Computed values

When the reaction O-[C3H9Si]* + HfCp2Me2 → O-Hf(C5H5)2Me* + [C3H9Si]Me (HfCp2Me2 = bis(cyclopentadienyl)dimethylhafnium) at a full inhibitor layer of (dimethylamino)trimethylsilane (bound by SiMe3(NMe2) + H* → SiC3H9* + C2H7N; 2.8 per nm²), less one molecule per cell, on amorphous SiO2 with 4.1 OH per nm² (1.45 nm² cell) is calculated with r2SCAN+rVV10 (remark: an unconfirmed saddle; one patch of a glass that a learned potential made; the slab has a lower form), the transition-state Bader charge of the reacting O atom is -1.63 e, the transition-state Bader charge of the reacting Si atom is 2.94 e, the transition-state Bader charge of the reacting Hf atom is 2.16 e and the transition-state Bader charge of the reacting C atom is -0.69 e. When the reaction O-H* + Hf(MeCp)2Me(OMe) → O-Hf(MeCp)2(OMe)* + CH4 (Hf(MeCp)2Me(OMe) = methoxo(methyl)bis(methylcyclopentadienyl)hafnium) at a full inhibitor layer of butanethiol (bound by BuSH + OH* → C4H9S* + H2O; 3.3 per nm²), less one molecule per cell, on amorphous HfO2 surface bearing 6.7 OH groups per nm² (1.19 nm² cell) is calculated with r2SCAN+rVV10 (remark: one patch of a glass that a learned potential made), the transition-state Bader charge of the reacting O atom is -1.29 e, the transition-state Bader charge of the reacting H atom is 0.50 e, the transition-state Bader charge of the reacting Hf atom is 2.35 e and the transition-state Bader charge of the reacting C atom is -0.44 e. When the reaction OH* + benzotriazole → C6H4N3* + H2O on amorphous Al2O3 with 7.2 OH per nm² (1.11 nm² cell) is calculated with r2SCAN+rVV10 (remark: one patch of a glass that a learned potential made; other bonds change too; the slab has a lower form), the transition-state Bader charge of the reacting O atom is -1.34 e and the transition-state Bader charge of the reacting H atom is 0.59 e.